Calculated properties

Within r2SCAN+U, HfV2O6 in Cm is found to have an effective mass m_n* for electrons 5° away from the c axis of 3.0 m0, an electron effective mass m_e* along the b direction of 4.6 m0 and a conduction-band effective mass 5° off the bc-plane normal of 7.6 m0.
Within r²SCAN, Ca₂LaAg₂ in P4/mbm is found to have an electric field gradient (EFG) V_zz at calcium nuclei of 1.67 ×10²¹ V/m², an electric field gradient asymmetry η at the calcium nucleus of 0.74, an absolute value of eQV_zz/h at the calcium nucleus of 1.65 MHz, a highest ν_NQR(Ca) of 0.333 MHz, an electric field gradient (EFG) V_zz at lanthanum nuclei of 3.12 ×10²¹ V/m² and an electric field gradient asymmetry η at the lanthanum nucleus of 0.00.
Within r²SCAN, Ba2Pt3Si5 in Ibam is found to have a maximum ρλ over the transport axes of 35.8 ×10⁻¹⁶ Ω m².
Within r2SCAN+rVV10 shifted to the HSE06 gap, CuInF₆ in C2/m is found to have a long-wavelength limit of the optical refractive index n_∞ of 1.67, a clamped-ion dielectric permittivity ε(∞) of 2.78, a n at 589 nm of 1.71, a double refraction at long wavelengths of 0.105, a birefringence Δn at 589 nm of 0.117 and an Abbe number V_d of 19.
Within r²SCAN, Sr₂Pt₄Zn₃Sn in P4̄m2 is found to have a bare plasma frequency ω_pl of 4.38 eV, a square root of the mean-square Fermi velocity of 6.78 ×10⁵ m/s, a figure of merit ρ_0λ of 17.9 ×10⁻¹⁶ Ω m², a minimum plasma frequency of 3.24 eV, a largest principal plasma frequency of 4.85 eV and a product of resistivity and electron mean free path along the most favourable axis of 14.7 ×10⁻¹⁶ Ω m².
Ag₄AuZn₁₀ in C2/m was studied in r²SCAN, where its DOS at E_F with SOC equals 0.29 per eV per atom.
Sc₂S₃ in R3̄m was studied in r2SCAN+rVV10, where its average volume per atom equals 22 Å³ per atom.
Within r²SCAN, La2Rh2Al in Immm is found to have an imaginary part of the dielectric constant due to interband transitions at 0.5 eV of 62, an imaginary part of the dielectric constant due to interband transitions at 0.75 eV of 45, an imaginary part of the dielectric constant due to interband transitions at 1 eV of 32, an imaginary part of the dielectric constant due to interband transitions at 1.25 eV of 25, an imaginary part of the dielectric constant due to interband transitions at 1.5 eV of 20 and an imaginary part of the dielectric constant due to interband transitions at 2 eV of 15.